Calculated properties

Calculations on Pr6Mn23Bi [Fm-3m] with DFT-PBE yield a cell volume per atom of 18.4 A^3/atom.